r²SCAN+rVV10 run on superlattice of alternating (100) layers of anatase TiO2 and ZrO2, 3 and 1 cation planes in turn, stress-free, space group P21/m (remark: not checked against measurements) finished: fraction of O character at the top of the valence band = 0.97, fraction of Ti character at the bottom of the conduction band = 0.96
r²SCAN+rVV10 run on perovskite SrZrO3 with 2 Hf for Zr in 8 formula units, one quasi-random cell, stress-free, space group P21/m (remark: not checked against measurements) finished: fraction of O character at the top of the valence band = 0.95, fraction of Zr character at the bottom of the conduction band = 0.75, fraction of Hf character at the bottom of the conduction band = 0.10, fraction of Sr character at the bottom of the conduction band = 0.08, fraction of O character at the bottom of the conduction band = 0.07
r²SCAN+rVV10 run on PbTiO3 perovskite, (110) film at +2% biaxial strain, space group P1 (remark: not checked against measurements) finished: fraction of O character at the top of the valence band = 0.66, fraction of Pb character at the top of the valence band = 0.33, fraction of Ti character at the bottom of the conduction band = 0.93, fraction of O character at the bottom of the conduction band = 0.07
r²SCAN+rVV10 run on 16-formula-unit rock-salt MgO supercell with 2 Zr_Mg and 4 Li_Mg, lowest arrangement found, stress-free, space group C2/m (remark: not checked against measurements) finished: fraction of O character at the top of the valence band = 0.96, fraction of Zr character at the bottom of the conduction band = 0.72, fraction of O character at the bottom of the conduction band = 0.26